First-principles data

[scalar-relativistic r2SCAN] an isolated pair of neutral F and Y atoms, lowest electronic state found, spin-unrestricted: expectation value of S² (0.15 Å apart) = 0.00, expectation value of S² (0.2 Å apart) = 2.00, expectation value of S² (0.25 Å apart) = 2.00, expectation value of S² (0.3 Å apart) = 1.00, expectation value of S² (0.35 Å apart) = 1.00, expectation value of S² (0.4 Å apart) = 1.00
[HSE] 4H-SiC (space group P63mc), H on C's site, on the 2a site with 4 Si neighbours at a mean 1.89 Å: emission width at 300 K (hole capture at charge 0) = 0.45 eV
[TASK on r2SCAN geometries] tin-doped R3m InGaZnO4 with a dopant concentration of 1.4×10²¹ cm⁻³ (11.1% of the gallium sites), layered Ga/Zn ordering, periodically repeated neutral impurities, r2SCAN lattice of the pure host crystal, spin-orbit coupling not included (remark: the same calculation in HSE06 missed its lab check): Fermi level above the valence band edge = 3.620 eV, rise of the absorption edge = 0.965 eV, optical effective mass of the electrons = 0.484 m_e, unscreened plasma energy = 1.97 eV
[GGA-PBEsol] rutile TiO2, (100) film strained 50% of the way to the lattice of MoO2, space group C2, the ideal rutile cell's axes, single domain at 0 K and fixed strain (remark: the same calculation in r2SCAN+rVV10 missed its lab check; its symmetry isn't settled; undoped rutile TiO2 comes out much too soft): mean static permittivity = 219, static permittivity normal to the film = 149, static permittivity along a = 149, static permittivity along b = 213, static permittivity along c = 294
[harmonic transition-state theory on r2SCAN+rVV10//rev-vdW-DF2] reaction Ru(EtCp)(dmpd)* + O* → Ru(dmpd)* + cyclo[C(CH2CH3)(O)CHCHCHCH]* on Ru(0001) precovered with 7.5 O per nm², 1.59 nm² cell, dmpd: 2,4-dimethylpentadienyl (remark: the same calculation in rev-vdW-DF2 missed its lab check on clean surfaces' barriers; the path may rise further; only an estimate, as no saddle converged; may be too fast, as any rise to the separated fragments isn't counted): log10 of the forward rate constant in s⁻¹ (200 °C, per site at unit coverages) = -12.7, log10 of the forward rate constant in s⁻¹ (300 °C, per site at unit coverages) = -8.0, log10 of the forward rate constant in s⁻¹ (400 °C, per site at unit coverages) = -4.8
[RPBE] bcc Mo Σ5 (310)[001] symmetrical tilt grain boundary with Re impurity, one segregated atom for every 0.78 nm² of boundary (remark: the same calculation in r2SCAN missed its lab check): segregation energy from a substitutional site in bulk Mo (negative if bound) (most stable site) = -0.17 eV
[r²SCAN] amorphous oxide of Ga and Zn in the atomic ratio 1:5, O atom (bonded to 1 Ga and 2 Zn; 3.58 Å from the defect) at interstitial H (charge -1; as a hydroxyl; nearest metals Ga at 2.4 Å, Zn at 2.5 Å, Zn at 2.5 Å, Zn at 2.6 Å and Zn at 3.0 Å) (remark: not checked against measurements; a learned potential made the glass; it may ionize in a larger cell; metals trap two of the electrons, and in HSE06 such forms are almost never as stable as charge +1; includes a lasting rearrangement of the glass; without the cell's charged background, about 0.2 eV higher per unit of positive charge; with the core hole its sign may differ): initial-state O 1s binding-energy shift (relative to its element's mean in the defect-free film) = -0.36 eV, initial-state O 1s binding-energy shift (relative to the same atom without the defect) = -0.09 eV
[GGA-PBEsol] Co-for-Si substitution at the (011) twin interface in TiSi2 with the C54 structure, 1 solute atom per 1.13 nm², axes chosen with a < b < c (remark: not checked against measurements): segregation energy from a substitutional site in bulk TiSi2 (negative if bound) (most stable site) = -0.62 eV